DFT results

## Zn$_3$BeS$_4$ (space group I$\bar{4}$2m, No. 121), neutral Zn vacancy defect, 2a site (0, 0, 0), Zn-rich conditions
r2SCAN meta-GGA results
E$_f$ (unrelaxed): 4.77 eV